First-principles data

r2SCAN+rVV10 gives a (110)-stacked superlattice of perovskite-structured SrTiO3 and BaZrO3 (3 and 1 cation planes in turn, stress-free, space group Pmc21) (remark: not checked against measurements) a fractional contribution of oxygen to the valence band edge of 0.99, a normalised weight w_Ti at the conduction band edge of 0.87 and a normalised weight w_Zr at the conduction band edge of 0.07.

r2SCAN+rVV10 predicts that Ruddlesden-Popper Sr4Ti3O10 ((001) film at +1% biaxial strain, space group Fmm2) (remark: not checked against measurements) has a fractional contribution of oxygen to the valence band edge of 0.98 and a normalised weight w_Ti at the conduction band edge of 0.94.

r2SCAN+rVV10 predicts that Mg-substituted rutile TiO2 (8-f.u. supercell, 1 Mg_Ti, 1 oxygen vacancy) (lowest-energy configuration found, (101) film coherently strained to SnO2, space group P1) (remark: not checked against measurements; for one orientation of the dopants) has a fractional contribution of oxygen to the valence band edge of 0.97, a normalised weight w_Ti at the conduction band edge of 0.95 and a normalised weight w_O at the conduction band edge of 0.05.

r2SCAN+rVV10 predicts that perovskite SrHfO3 with 2 substitutional Ga_Hf and 1 V_O in 8 formula units (lowest arrangement found, stress-free, space group Amm2) (remark: not checked against measurements) has a fractional contribution of oxygen to the valence band edge of 0.97, a normalised weight w_O at the conduction band edge of 0.32, a normalised weight w_Ga at the conduction band edge of 0.27, a normalised weight w_Hf at the conduction band edge of 0.26 and a normalised weight w_Sr at the conduction band edge of 0.15.

r2SCAN+rVV10 gives a (111) superlattice of rock-salt SrO and BaO (1 and 1 cation planes in turn, stress-free, space group R-3m) (remark: not checked against measurements) a fractional contribution of oxygen to the valence band edge of 0.90, a fractional contribution of barium to the valence band edge of 0.06, a normalised weight w_Sr at the conduction band edge of 0.49, a normalised weight w_Ba at the conduction band edge of 0.46 and a normalised weight w_O at the conduction band edge of 0.05.

r2SCAN+rVV10 predicts that Y-substituted rutile TiO2 (8-f.u. supercell, 2 Y_Ti, 1 oxygen vacancy) (most stable configuration found, (001)-oriented film, +2% in-plane biaxial strain, Imm2 symmetry) (remark: not checked against measurements) has a fractional contribution of oxygen to the valence band edge of 0.99, a normalised weight w_Ti at the conduction band edge of 0.93 and a normalised weight w_O at the conduction band edge of 0.05.

r2SCAN+rVV10 predicts that perovskite SrTiO3 with 1 Zn for Ti and 2 Ta for Ti in 8 formula units (lowest arrangement found, stress-free, space group P1) (remark: not checked against measurements; its symmetry isn't settled) has a fractional contribution of oxygen to the valence band edge of 0.71, a fractional contribution of zinc to the valence band edge of 0.24, a fractional contribution of titanium to the valence band edge of 0.05, a normalised weight w_Ti at the conduction band edge of 0.68 and a normalised weight w_Ta at the conduction band edge of 0.29.

r2SCAN+rVV10 predicts that an anatase cell of 8 TiO2 units with 4 of its titanium atoms replaced by cerium (one SQS supercell relaxed to zero stress, P21 symmetry) (remark: not checked against measurements; the anatase cell is probably only metastable; the anatase cell is partly reconstructed) has a fractional contribution of oxygen to the valence band edge of 0.86, a fractional contribution of cerium to the valence band edge of 0.12 and a normalised weight w_Ce at the conduction band edge of 0.98.

r2SCAN+rVV10 gives Ca-substituted Ruddlesden-Popper Sr2TiO4 (2 Ca on Sr sites per 4 f.u.) (minimum-energy configuration among those examined, no residual stress, sp. gr. Cm) (remark: not checked against measurements; its symmetry isn't settled) a fractional contribution of oxygen to the valence band edge of 0.97 and a normalised weight w_Ti at the conduction band edge of 0.95.

r2SCAN+rVV10 predicts that Al-doped rutile TiO2 with 1 Al replacing Ti and 1 interstitial H per 16 formula units (most stable of the configurations tested, unstressed, P1 space group) (remark: not checked against measurements; the rutile cell can't hold a distortion that may lower it) has a fractional contribution of oxygen to the valence band edge of 0.98, a normalised weight w_Ti at the conduction band edge of 0.95 and a normalised weight w_O at the conduction band edge of 0.05.

r2SCAN+rVV10 gives perovskite PbHfO3 (stress-free, space group R3c) (remark: not checked against measurements) a fractional contribution of oxygen to the valence band edge of 0.69, a fractional contribution of lead to the valence band edge of 0.29, a normalised weight w_Pb at the conduction band edge of 0.63, a normalised weight w_O at the conduction band edge of 0.28 and a normalised weight w_Hf at the conduction band edge of 0.08.

r2SCAN+rVV10 gives Ca-doped rock-salt MgO (4 Ca replacing Mg in 16 formula units) (one SQS supercell relaxed to zero stress, P1 symmetry) (remark: not checked against measurements) a fractional contribution of oxygen to the valence band edge of 0.97, a normalised weight w_O at the conduction band edge of 0.40, a normalised weight w_Mg at the conduction band edge of 0.39 and a normalised weight w_Ca at the conduction band edge of 0.21.